Simulation summary

| Compound | Space group | Case | Method | Remark | net μ_spin per cell [μB] | Largest local magnetic moment (spin contribution) [μB] |
|---|---|---|---|---|---|---|
| Ca3Ga2O6 | I4/mmm | nitrogen substituting for oxygen (N_O) (2-fold site), 16.7% N | r²SCAN+D3(BJ)-ATM | - | 1 | 0.705 |
| Cu2FeGeSe4 | Fmm2 | gallium substituting for germanium (Ga_Ge), 1 in 4 | HSE12s | - | 0.039 | 3.548 |
| chalcopyrite CuGaS2 | - | zirconium substituting for copper (Zr_Cu), 1 in 8 | DFT (LDA) | doubtful: the moment doesn't fit the electron count, so bands are partly filled on this k-mesh | 1.564 | 0.511 |
| La2NiPtO6 | P2_1/c | neutral lanthanum vacancy defect (v_La), 40-atom cell | r²SCAN+rVV10 | - | 5 | 1.507 |